DFT results

Task: estimate the PET-OMAD-S (machine-learned potential) result for CaRuZn (space group Imma).
Answer: formation energy from the elements -0.15 eV atom⁻¹

Task: estimate the OFR2 result for SrMgAu2Sn (space group I-4m2).
Answer: formation energy from the elements -0.63 eV atom⁻¹

Q: What does MACE-MPA-0 (machine-learned potential) give for YZr2N3 (space group P-3m1)?
A: The formation energy from the elements is -1.76 eV atom⁻¹.

Task: estimate the rev-vdW-DF2 result for MoPt2Au2 (space group P-3m1).
Answer: formation energy from the elements -0.09 eV atom⁻¹

Task: estimate the DFT-LDA result for TiFeNiSi2 (space group I-4m2) (remark: doubtful: it includes the strain energy of another functional's geometry).
Answer: formation energy from the elements -0.63 eV atom⁻¹

Q: What does r2SCAN meta-GGA give for Ta2WMoP4 (space group P-6m2)?
A: The formation energy from the elements is -0.77 eV atom⁻¹.

Q: What does BEEF-vdW give for Zr6Al2GaC3 (space group C2/m)?
A: The formation energy from the elements is -0.69 eV atom⁻¹.

Q: What does PET-OMat-S (machine-learned potential) give for TiRu5 (space group Cmmm)?
A: The formation energy from the elements is -0.10 eV atom⁻¹.

Q: What does HSE06+D3(BJ) give for BiSbSSe2 (space group C2/m)?
A: The formation energy from the elements is -0.36 eV atom⁻¹.

Q: What does PET-MAD-S 1.6 (machine-learned potential) give for CuInTe2 (space group Pmn2_1)?
A: The formation energy from the elements is -0.32 eV atom⁻¹.
Experiment gives CuInTe2 (I-42d) a formation enthalpy of -0.2775 eV/atom.

Q: What does DFT (PBEsol) give for La2InAl (space group P4/mmm)?
A: The formation energy from the elements is -0.43 eV atom⁻¹.

Task: estimate the DFT (PBEsol) result for Ca2Sn3O8 (space group C2/m).
Answer: formation energy from the elements -2.21 eV atom⁻¹

Task: estimate the r2SCAN meta-GGA result for Co8AgPd (space group C2/m).
Answer: formation energy from the elements 0.12 eV atom⁻¹

Q: What does r2SCAN meta-GGA give for VRuNi2 (space group P4/mmm)?
A: The formation energy from the elements is -0.20 eV atom⁻¹.

Q: What does DFT (PBEsol) give for Na3InI2Cl4 (space group P-1)?
A: The formation energy from the elements is -1.40 eV atom⁻¹.

Q: What does DFT (PBEsol) give for RbMgAuSe2 (space group P2/c) (remark: doubtful: it relaxed to a cell whose proportions differ from the given one's by over 8%)?
A: The formation energy from the elements is -0.92 eV atom⁻¹.

Q: What does mBEEF give for BaSrCaS3 (space group C2/m)?
A: The formation energy from the elements is -2.38 eV atom⁻¹.

Task: estimate the PET-OMat-S (machine-learned potential) result for In4Al2AsSb5 (space group P3m1).
Answer: formation energy from the elements -0.13 eV atom⁻¹

Q: What does vdW-DF2 give for Hf2TiAlC4 (space group Pmmm)?
A: The formation energy from the elements is -0.54 eV atom⁻¹.

Task: estimate the DFT (PBEsol) result for PbGe7 (space group I-42m).
Answer: formation energy from the elements 0.10 eV atom⁻¹

Task: estimate the r2SCAN meta-GGA result for Sc6Co2Ni3Pt (space group I4mm) (remark: doubtful).
Answer: formation energy from the elements -0.59 eV atom⁻¹

Task: estimate the LAK result for LaLuTa2O8 (space group C2) (remark: doubtful: it includes the strain energy of another functional's geometry).
Answer: formation energy from the elements -3.61 eV atom⁻¹

Task: estimate the DFT (PBEsol) result for BaMg4Ga2Si (space group P4/mmm).
Answer: formation energy from the elements -0.28 eV atom⁻¹

Task: estimate the PET-OMAD-S (machine-learned potential) result for Pb8SSe6Te (space group Cmmm).
Answer: formation energy from the elements -0.51 eV atom⁻¹

Q: What does r²SCAN+rVV10 give for WTlOI3Br (space group Cm)?
A: The formation energy from the elements is -1.02 eV atom⁻¹.

Q: What does HSE06 hybrid DFT give for Sn2Zn3O5 (space group R3m)?
A: The formation energy from the elements is -1.15 eV atom⁻¹.

Q: What does DFT (PBEsol) give for NaGaSSe (space group I2_12_12_1)?
A: The formation energy from the elements is -0.90 eV atom⁻¹.

Q: What does SevenNet-0 (machine-learned potential) give for KInO2 (space group P63/mmc)?
A: The formation energy from the elements is -1.61 eV atom⁻¹.

Task: estimate the r2SCAN meta-GGA result for Cd2Zn5STe6 (space group R3m).
Answer: formation energy from the elements -0.56 eV atom⁻¹

Task: estimate the HSE06 hybrid DFT result for Ba3Sr2CaSi2Cl4 (space group C2).
Answer: formation energy from the elements -1.51 eV atom⁻¹

Q: What does r2SCAN meta-GGA give for LaZn2Sb (space group P4/mmm)?
A: The formation energy from the elements is -0.45 eV atom⁻¹.

Q: What does DFT (PBEsol) give for VMo5Al2 (space group P-4m2)?
A: The formation energy from the elements is -0.25 eV atom⁻¹.